1. Al3Er2N5 [Cmc2_1]: r²SCAN volume 12.0 Å³/atom
2. RuCu2O5 [P-1]: r²SCAN volume 10.2 Å³/atom